First-principles data

* AgAlSTe (I212121): M11 calculated lowest direct band-gap energy E_dir 6.580 eV
* KScTe2 (P63/mmc): GW (G₀W₀@HSE06) calculated lowest direct band-gap energy E_dir 2.833 eV
* Sr2GaSiAs (P21/m, #11): HSE06 hybrid DFT calculated lowest direct band-gap energy E_dir 0.904 eV
* Mg2PbSnSe4 (P2/m, #10), at the lattice parameters of Mg2PbSnS4: HSE06 hybrid DFT calculated lowest direct band-gap energy E_dir 0.527 eV
* gamma-magnesium hydride, uniaxial strain ∥ [010]: +1.6%: PBE0 calculated lowest direct band-gap energy E_dir 5.758 eV
* ZrSnS2Se2 (Cm, #8), (010) plane strained biaxially by -3%: r²SCANh calculated lowest direct band-gap energy E_dir 0.627 eV
* NaBa2O6Cl (Fm-3m, #225): PBE0@PBE calculated lowest direct band-gap energy E_dir 3.660 eV
* zinc-blende SiGe (F-43m): HSE06 hybrid DFT calculated lowest direct band-gap energy E_dir 2.569 eV, hole effective mass m_h* harmonically averaged over directions 0.165 m0
* MgP2O6 (P-31m), on the lattice of MgAs2O6: HSE12 calculated lowest direct band-gap energy E_dir 6.519 eV
* SnPt4S3Se7 (P3m1, #156): M06-SX calculated lowest direct band-gap energy E_dir 1.339 eV
* Mg2Ge5ZnO8 (P4mm, #99), at 1 GPa: B3LYP calculated lowest direct band-gap energy E_dir 2.441 eV, 50th-percentile optical transition energy 7.465 eV
* GeAsS3 (C2/m), on the lattice of SiAsS3: r²SCAN+rVV10 calculated lowest direct band-gap energy E_dir 1.859 eV
* YNaPb2S4 (P2/m, #10), at the lattice parameters of YNaSn2S4: r²SCAN50 calculated lowest direct band-gap energy E_dir 4.027 eV
* C31H27NO (P1, #1): HSE06+D3(BJ) calculated lowest direct band-gap energy E_dir 2.737 eV
* ordered Cd0.75Zn0.25S0.25Se0.75 (P3m1, #156), ε = +1.5% along [1-100], all other strain components zero: HSE06 hybrid DFT calculated lowest direct band-gap energy E_dir 1.527 eV, E_strained − E_unstrained 1.037 meV atom⁻¹, applied uniaxial stress (σ > 0 for tension) 1.086 GPa
* AuCuBi2O2S2 (P-4m2, #115): GW (G₀W₀@r²SCAN) calculated lowest direct band-gap energy E_dir 1.105 eV, 50th-percentile optical transition energy 4.610 eV